DFT results

formula	symmetry	case	theory	remark	result	experiment
Al5As3InSb3	P3m1	germanium incorporated on the antimony sublattice (GeSb) (site 3 of 3), 1 in every 9 substituted	r2SCAN	doubtful	energy of substitution 0.61 eV	-
Mg3O7Zn4	C2/m	neutral zinc-on-magnesium antisite defect (ZnMg) (site 1 of 2), 28-site supercell	r2SCAN+D3(BJ)-ATM	-	calculated maximum gap around the Fermi energy 2.620 eV; calculated occupied-unoccupied gap 2.620 eV	-
NbMo3S8	-	neutral Mo vacancy (site 2 of 3) in a sheet, 36-atom cell	r2SCAN	-	workfunction 6.04 eV	-
CaRuCuSi2	-	(100) film, about 8 Å thick, with La for the outermost Ca	PBEsol	-	avg. NN distance r_NN 2.444 Å; separation of the outermost nuclei along the surface normal 6.454 Å; distance from a substituted site to the nearest host atom in the film 2.913 Å	-
Li2HgHF6	C2/m	neutral F vacancy (next to 1 Hg and 2 Li), 30-atom cell, from the pure elements	PET-MAD-S 1.6 (machine-learned potential)	-	formation energy E_f 1.21 eV	-
Hf2N4Ti3	P-3m1	phosphorus incorporated on the nitrogen sublattice (PN) (site 2 of 2), 1 in every 16 substituted	HSE06	-	density of states within about 0.4 eV of the Fermi energy 0.288 states/eV per atom	-
Mg2O3Zn	Ama2	neutral magnesium self-interstitial (Mg_i), 24-atom supercell, referenced to the pure elements	PBEsol	-	formation energy E_f -1.04 eV	-
(001)-oriented InNbTi2 surface	Cmcm	slab thickness = 4.7 Å	r2SCAN+SOC	doubtful: the cells may differ in a second way, such as a distortion that only some of them made, so their differences needn't come from the stated change	density of states within about 0.2 eV of the Fermi energy 1.156 states/eV per atom	-
(100)-oriented FeNi4 surface	C2/m	slab thickness = 7.1 Å	PBEsol	-	avg. NN distance r_NN 2.398 Å; extent of the slab's atomic coordinates along the surface normal 6.166 Å; smallest interatomic separation 2.381 Å	-
AlO8ScTa2	P1	-	PBEsol	doubtful	directionally averaged hole effective mass (harmonic mean) 3.340 m_e	-
(11-20)-oriented C2PSbTi4 surface	P-6m2	slab thickness = 6.3 Å	PBEsol	-	workfunction 4.05 eV	-
La2Pt3Sn	P63/mmc	neutral Pt-on-Sn antisite, 36-atom cell, from the pure elements	HSE06	doubtful: it includes the strain energy of another functional's geometry	formation energy E_f 0.28 eV	-
NaRbSe	P4/nmm	neutral sodium-on-rubidium antisite defect (NaRb), 24-atom supercell, referenced to the pure elements	WC	doubtful: it includes the strain energy of another functional's geometry	formation energy E_f 0.71 eV	-
rubidium triiodide (RbI3)	Pnma	sodium incorporated on the rubidium sublattice (NaRb), 1 in every 8 substituted	GW (G0W0@r2SCAN)	-	calculated maximum gap around the Fermi energy 3.715 eV; calculated occupied-unoccupied gap 3.715 eV	-
(010)-oriented Co4NiRu surface	Amm2	slab thickness = 3.8 Å	PBEsol	-	E_surf 2.98 J/m^2	-
HfPtNiIn	F-43m	(110) surface, 4.5 Å film	HSE06	-	density of states within about 0.2 eV of the Fermi energy 0.648 states/eV per atom	-
(100)-oriented Ge2LaMgRh surface	I-4m2	slab thickness = 10.4 Å	PBEsol	-	E_surf 1.42 J/m^2	-
Ba3RuCu2O9	P-3m1	neutral Ru-on-Cu antisite, 30-atom cell	PBEsol+DMFT	-	largest long-lived d-shell local moment in the paramagnetic state 1.947 Bohr magnetons; maximum instantaneous local moment of a d shell 2.388 Bohr magnetons	-
C6Si5Sn	P-4m2	gallium incorporated on the tin sublattice (GaSn), 1 in every 4 substituted	PBEsol	-	energy of substitution -0.66 eV	-
Al2AuZr2	C2/m	-	PET-OMat-S (machine-learned potential)	-	enthalpy of formation -0.56 eV per atom	-
(0001)-oriented Cr3Fe surface	R-3m	slab thickness = 6.4 Å	PBEsol	-	E_surf 3.64 J/m^2	-
Cs2MgSn	Cmcm	-	PBEsol	-	bulk modulus 12 GPa	-
aluminum(III) oxide (Al2O3)	P6_3/mmc	neutral vacancy on the aluminum sublattice (VAl) (6-fold site), 40-site supercell	vdW-DF-C09	-	calculated maximum gap around the Fermi energy 4.145 eV; calculated occupied-unoccupied gap 0.000 eV	undoped Al2O3 (α, R-3c): band gap = 8.8 eV (300 K)
(101)-oriented BaFe2Se4 surface	I4/m	slab thickness = 12.9 Å	vdW-DF-cx	not the ground state; doubtful	workfunction 4.69 eV	-
Bi2Hg13Se9Te6	Cm	intermediate pair configuration	HSE06	doubtful: it includes the strain energy of another functional's geometry	defect–defect interaction energy (negative if attractive) 0.253 eV	-
Al3As4Ga5Sb4	Cm	mercury incorporated on the gallium sublattice (HgGa) (site 4 of 5), doped with 10% mercury	HSE06	-	calculated occupied-unoccupied gap 0.000 eV	-
GaIn3Te4	Cmmm	neutral vacancy on the indium sublattice (VIn) (site 1 of 2), 32-atom supercell, referenced to the pure elements	r2SCAN	-	formation energy E_f 0.29 eV	-
AgCsKSb	P2_1/m	neutral vacancy on the antimony sublattice (VSb), 32-site supercell	CAM-B3LYP	-	maximum atom-resolved spin moment 0.039 Bohr magnetons	-
IrNi5CuAu	Immm	-	v2-sregTM	doubtful	density of states within about 0.4 eV of the Fermi energy 1.185 states/eV per atom; spin polarization near the Fermi level -30.52 %; maximum atom-resolved spin moment 0.490 Bohr magnetons	-
dicalcium stannate (Ca2SnO4)	Pbam	sodium incorporated on the tin sublattice (NaSn), 1 in every 4 substituted	r2SCAN+D3(BJ)	-	energy of substitution 6.96 eV	-
CaO6Sr2Ta	C2/m	-	r2SCAN	-	density of states within about 0.4 eV of the Fermi energy 0.957 states/eV per atom	-
(110)-oriented CuPt5 surface	P4/mmm	slab thickness = 3.9 Å	PET-OMat-S (machine-learned potential)	-	E_surf 1.82 J/m^2	-